{"compound": "monoclinic GeNb2Se4(100)", "space_group": "P21/c, no. 14", "method": "r2SCAN+rVV10", "surface energy [J/m²]": 0.16}
{"compound": "KNa3Al4Te6", "space_group": "C2/m", "system": "(021) surface", "method": "DFT (r2SCAN)", "surface energy [J/m²]": 0.34}
{"compound": "monoclinic La4RhSn4(001)", "space_group": "C2/m, no. 12", "method": "DFT (r2SCAN)", "surface energy [J/m²]": 0.77}
{"compound": "oldhamite (CaS)", "system": "(100) surface", "method": "r2SCAN+rVV10", "surface energy [J/m²]": 0.63}